First-principles data

Ta4InC2S [P-6m2, hexagonal]; r²SCAN; electric field gradient V_zz at S: 4.81 ×10²¹ V/m²; quadrupole asymmetry parameter for sulfur: 0.00; magnitude of C_Q(S): 8.07 MHz; highest zero-field quadrupole resonance frequency of the S nuclei: 4.04 MHz
CrRh5As [P4/mmm]; r²SCAN; mean net atomic charge of Cr from Bader analysis: 1.07 e; mean net atomic charge of Rh from Bader analysis: -0.23 e; mean net atomic charge of As from Bader analysis: 0.09 e